Computed values

We ran r²SCAN on Co at the Σ7 symmetric tilt GB with (321) boundary plane and [$\bar{1}$11] rotation axis in fcc Cu (on a Cu site at a distance of 1.8 Å from the grain boundary plane, 1 solute atom per 0.96 nm² of boundary) (remark: this method missed its lab check) and found that its E$_{seg}$ relative to a substitutional site in bulk Cu (negative if bound) is 0.01 eV.